crystal; space group; system; functional; result
Rh-Ag-Ni-Al compound RhAgNiAl5; P3m1, trigonal; at a pressure of 6 GPa; DFT (PBEsol); volume per atom 14 Å³/atom
MnPtS4; C2/m; -; rev-vdW-DF2; formation energy from the elements -0.5 eV/atom
titanium platinum nickel silicide Ti2PtNiSi2; R3m, rhombohedral; -; PET-OMat-S (machine-learned potential); "arithmetic mean of the Voigt and Reuss shear moduli 81.18 GPa; polycrystalline Young's modulus (Hill) 208.8 GPa; single-crystal elastic constant C11 271.5 GPa; single-crystal elastic constant C12 112.8 GPa; single-crystal elastic constant C13 101.8 GPa; single-crystal elastic constant C33 290.2 GPa"
silver mercury selenide Ag3HgSe2; R32, rhombohedral; -; r2SCAN meta-GGA; "calculated density 8.357 g cm⁻³; mean NN distance 2.782 Å; unit-cell edge length a 7.028 Å; unit cell dimension c 9.504 Å; mean distance d_avg of the 2 nearest atoms from the Hg site 2.870 Å"
Sn2Cd3Se2Te3; C2/m; -; r2SCAN meta-GGA; mean distance d_avg of the 6 nearest atoms from the Cd site 2.994 Å
AgCuIn2Bi4; P3m1; -; PET-OMat-S (machine-learned potential); "arithmetic mean of the Voigt and Reuss shear moduli 7.06 GPa; polycrystalline Young's modulus (Hill) 20.12 GPa; single-crystal elastic constant C11 56.64 GPa; single-crystal elastic constant C12 40.91 GPa; single-crystal elastic constant C13 38.58 GPa; single-crystal elastic constant C33 50.80 GPa"
BaCaTaNbO6; F-43m; -; r2SCAN meta-GGA; "unit-cell edge length a 8.100 Å; calculated density 6.841 g cm⁻³; mean NN distance 2.183 Å; shortest Ca–neighbor distance in the first coordination shell 2.864 Å; d_max from Ca to its first coordination shell 2.864 Å"
Ag-Al compound AgAl; P213, cubic; -; HSE06 hybrid DFT; DOS near EF (about ±0.2 eV) 0.164 states/eV per atom
RbIF6; R-3m; -; PET-MAD-S 1.6 (machine-learned potential); "arithmetic mean of the Voigt and Reuss shear moduli 5.15 GPa; polycrystalline Young's modulus (Hill) 13.73 GPa; single-crystal elastic constant C11 28.84 GPa; single-crystal elastic constant C12 9.63 GPa; single-crystal elastic constant C13 6.12 GPa; single-crystal elastic constant C33 23.62 GPa"
FeSi5; I4/mcm; -3% biaxial strain in the (001) plane; r2SCAN meta-GGA; "unit-cell edge length a 5.641 Å; unit cell dimension c 9.299 Å; calculated density 4.406 g cm⁻³; mean NN distance 2.337 Å; shortest Si–neighbor distance in the first coordination shell 2.325 Å; d_max from Si to its first coordination shell 2.682 Å"
Zr-Co-Sn compound Zr2Co2Sn; P4/mbm, tetragonal; +1.5% uniaxial strain parallel to [001]; DFT (PBEsol); volume per atom 16 Å³/atom
hafnium vanadium tin sulfide HfV2SnS8; P2/m, monoclinic; cell parameters taken from TiV2SnS8; PBEsol+DMFT; "largest persistent d-electron local moment in the paramagnet 0.971 μB; maximum equal-time d-shell moment 1.939 μB; quasiparticle mass enhancement factor m*/mb 1.722"
Ag4CaBa3Se2Te2F4; I4mm, tetragonal; biaxially strained by +1.6% in the (001) plane; SevenNet-l3i5 (machine-learned potential); volume per atom 24 Å³/atom
Ag2Al; I4/mmm; -; HSE06 hybrid DFT; bulk modulus K 97 GPa
Ag4SiGeS6; P1, triclinic; -1% uniaxial strain parallel to [100]; DFT (PBEsol); volume per atom 21 Å³/atom
Zr3SiO8; I-42m, tetragonal; -; vdW-DF; harmonic mean of the directional hole effective masses 2.304 m0